| crystal | symmetry | system | theory | remark | result |
|---|---|---|---|---|---|
| Sc–Os pair (neutral atoms, isolated) | - | lowest potential curve found, separated-atom asymptote set to zero | scalar-relativistic MP2 | not checked against measurements | potential energy of interaction with the atoms 0.45 Å apart 2893.7 eV; potential energy of interaction with the atoms 0.5 Å apart 2077.9 eV; potential energy of interaction with the atoms 0.6 Å apart 1141.9 eV; potential energy of interaction with the atoms 0.7 Å apart 650.5 eV; potential energy of interaction with the atoms 0.8 Å apart 372.6 eV; potential energy of interaction with the atoms 0.9 Å apart 216.6 eV |
| gaseous IrF5 | - | - | PBE0-D3(BJ) | - | molecular dipole moment 1.26 D; HOMO energy -9.49 eV; computed HOMO-LUMO gap 3.00 eV; zero-point energy 29.1 kJ/mol; entropy S°(T) at T = 298 K 371 J/(mol K) |
| non-crystalline In–Ga–Zn oxide with [In]:[Ga]:[Zn] = 3:1:1 | - | O atom (bonded to 2 In and 1 Ga; 2.53 Å from the defect) at interstitial H (charge -1; as a hydroxyl; nearest metals Ga at 2.5 Å, In at 2.7 Å, In at 3.0 Å, In at 3.0 Å and In at 3.3 Å) | LAK on r2SCAN geometries | such values missed their lab check; a learned potential made the glass; it may ionize in a larger cell; metals trap two of the electrons, and in HSE06 such forms are almost never as stable as charge +1; includes a lasting rearrangement of the glass; the sign means little, as η is near 1 | C_Q(¹⁷O) -3.38 MHz |
| gaseous NHF2 | - | name: difluoroamine | binary-encounter-Bethe (BEB) theory on Hartree-Fock orbitals with an ωB97M-V threshold | not checked against measurements | total electron-impact ionization cross section at 200 eV 3.71 Å²; total electron-impact ionization cross section at 500 eV 2.47 Å²; total electron-impact ionization cross section at 1000 eV 1.58 Å² |
| ZnGaInO4 | No. 10 | platinum atom occupying a gallium lattice site (Pt(Ga)), Ga and Zn ordered in rows, charge 0, spin 1/2, about Cs symmetry, nucleus: Zn with 4 O at 1.98 to 2.01 Å, 3.11 Å from the atom with the most spin, mean of 2 alike | DD-PBE0 on HSE06 geometries | the isotropic part lacks core polarization | isotropic hyperfine coupling constant of ⁶⁷Zn -5.88 MHz; axial hyperfine parameter b(⁶⁷Zn) (where A∥ = a + 2b) -0.80 MHz |
| the gas-phase silylation Ru(CH3)Cp(CO)2 + Si2H6 → Ru(SiH3)Cp(CO)2 + SiH3CH3 | - | - | ωB97X-D3(BJ) | - | S(TS) − S(separated reactants) at 298 K and 1 bar on the singlet spin surface -186.2 J/(mol K); zero-point energy correction to the activation enthalpy from separated reactants (singlet pathway) 8.6 kJ/mol |
| a-Al2O3 (7.2 OH/nm²) | - | reaction GaCl3 → GaCl2* + Cl*, supercell area of 1.11 nm² | r2SCAN+rVV10 | this method missed its lab check on barriers; a higher saddle may lie on the way; one patch of a glass that a learned potential made; other bonds change too; the slab has a lower form | ΔE‡ relative to the separated reactants -1.82 eV |
| a single Cu adatom on Cu(111) with Sb in a quarter of its top layer | - | - | transition-state theory on r2SCAN+rVV10 | not checked against measurements; the added element's arrangement is assumed; the prefactor is assumed, and may be tenfold off | surface exchange rate per path for the adatom at 25 °C 0.73 s⁻¹; surface exchange rate per path for the adatom at 100 °C 230 s⁻¹; surface exchange rate per path for the adatom at 250 °C 160000 s⁻¹; surface exchange rate per path for the adatom at 400 °C 6.1e+06 s⁻¹ |